Computed values

RPBE//rev-vdW-DF2 gives CH2CH on the (211) surface of rhodium (remark: the same calculation in rev-vdW-DF2 missed its lab check) a formation energy (against CH4(g) and H2(g)) of 1.97 eV.
harmonic transition-state theory on rev-vdW-DF2 gives the decomposition of chemisorbed or physisorbed CH3CH2C to surface-bound CH3CHC and H on Al/Sc-terminated Al3Sc(111) (remark: this method missed its lab check on barriers) a log10 of the forward rate constant in s⁻¹ (200 °C) of 9.4, a log10 of the forward rate constant in s⁻¹ (300 °C) of 10.1, a log10 of the forward rate constant in s⁻¹ (400 °C) of 10.6 and a log10 of the backward rate constant in s⁻¹ (300 °C, per site at unit coverages) of 6.0.
transition-state theory on CCSD(T)//PBE0-D3(BJ) gives the gas-phase reaction SiMe3(OEt) + H2O → SiMe2(OH)(OEt) + CH4 (remark: not checked against measurements; the barrier from the reactants' complex may be much higher) a log10 of the rate per molecule in s⁻¹ under 100 Pa of the co-reactant (200 °C) of -18.9, a log10 of the rate per molecule in s⁻¹ under 100 Pa of the co-reactant (300 °C) of -15.2 and a log10 of the rate per molecule in s⁻¹ under 100 Pa of the co-reactant (400 °C) of -12.6.
r²SCAN+rVV10 predicts that an F atom (in BF2; bonded to B; one of 2 alike) of reacted BF3 (split into BF2 (on Si) and F (on Si)) on clean (100) surface of silicon with p(2×2) ordering of buckled dimers (coverage 0.85 × 10¹⁴ cm⁻²) (remark: other products may be lower) has a bond length F-B of 1.32 Å and a height above the adsorbate-free surface's top heavy atom of 2.6 Å.
r2SCAN predicts that an O atom (bonded to 4 In; 3.49 Å from the defect) at interstitial H (charge +1; as a hydroxyl; nearest metals In at 2.6 Å, In at 2.6 Å, In at 2.7 Å, Ga at 2.8 Å and Ga at 2.8 Å) in underdense amorphous InGaZnO4 of density 5.53 g/cm³ (remark: such values missed their lab check; a learned potential made the glass; includes a lasting rearrangement of the glass) has a quadrupole coupling C_Q of ¹⁷O of 3.22 MHz and a field-gradient asymmetry η of 0.35.
r²SCAN+rVV10 gives a rock-salt MgO supercell with 1 of its 16 Mg atoms replaced by Be (biaxially strained (111) film, ε = 0%, space group R3m, pseudo-cubic frame with a ≤ b ≤ c) (remark: not checked against measurements) a lattice constant a of 4.175 Å, a lattice constant b of 4.175 Å, a lattice constant c of 4.175 Å, a volume per formula unit of 18.19 Å³ and a largest deviation of a cell angle from 90° of 0.2 degrees.
HISS gives a V_O + NH complex near the a-Al2O3/a-InGaZnO4 interface (1.5 Å into the a-InGaZnO4 from interface 1) (remark: one site in one model; one charge is only metastable; the glass itself may hold the carrier; the same calculation in HSE06 missed its lab check) a transition level above valence band of amorphous InGaZnO4 (+2/+1) of 3.63 eV.
r2SCAN predicts that an O atom (bonded to 3 In and 1 Ga; 3.16 Å from the defect) at interstitial H (charge -1; as H on metal; nearest metals Ga at 1.6 Å, In at 2.2 Å, Zn at 2.5 Å, In at 3.4 Å and Ga at 3.5 Å) in amorphous In-Ga-Zn-O (In:Ga:Zn = 1:1:4) (remark: not checked against measurements; a learned potential made the glass; usually not the lowest form at this charge; includes a lasting rearrangement of the glass; without the cell's charged background, about 0.2 eV higher per unit of positive charge; with the core hole its sign may differ) has an initial-state O 1s binding-energy shift (relative to its element's mean in the defect-free film) of 0.07 eV and an initial-state O 1s binding-energy shift (relative to the same atom without the defect) of -0.04 eV.
ωB97M-V//PBE0-D3(BJ) predicts that the gas-phase reaction Rh(hfac)(chd) + H2 → RhH(chd) + Hhfac (chd: 1,3-cyclohexadiene, hfac: hexafluoroacetylacetonato) (remark: not checked against measurements; the saddle lies below the separated products; oxidative addition wasn't searched) has an activation enthalpy at 298 K (one step, from separated reactants) of 105.7 kJ/mol, a Gibbs energy of activation at 298 K and 1 bar (one step, from separated reactants) of 137 kJ/mol, a Gibbs energy of activation at 500 K and 1 bar (one step, from separated reactants) of 159 kJ/mol and a Gibbs energy of activation at 700 K and 1 bar (one step, from separated reactants) of 183 kJ/mol.
HSE06 on r²SCAN geometries gives an O atom (bonded to 3 Ga at 1.83 to 1.90 Å) in non-crystalline In-Ga oxide of metal composition In:Ga = 1:5 (undefected host, quenched structure no. 1) (remark: such values missed their lab check; a learned potential made the glass) a quadrupole coupling C_Q of ¹⁷O of 6.44 MHz.
RPBE//rev-vdW-DF2 predicts that CH2CO on the (211) surface of iridium (remark: the same calculation in rev-vdW-DF2 missed its lab check on binding energies) has a harmonic free energy of adsorption at 10 Pa (200 °C) of -0.29 eV, a harmonic free energy of adsorption at 10 Pa (300 °C) of -0.04 eV and a harmonic free energy of adsorption at 10 Pa (400 °C) of 0.21 eV.
ωB97M-V/SMD//B3LYP-D4 predicts that Si(CH3)3–OSiH3 + HCl (aqueous Si–O cleavage, low-k organosilicate cluster model) (3 more waters included explicitly, 1 mol dm⁻³ etchant with its components already associated, proceeds directly with no adduct) (remark: this method missed its lab check) has a Gibbs energy of the reactant complex relative to the separated reactants (25 °C) of 26.1 kJ/mol, a Gibbs energy of the transition state relative to the separated reactants (Si-Cl forms, Si-O breaks and 2 H transfers, 25 °C) of 87.2 kJ/mol and a Gibbs energy of the product complex relative to the separated reactants (25 °C) of 45.6 kJ/mol.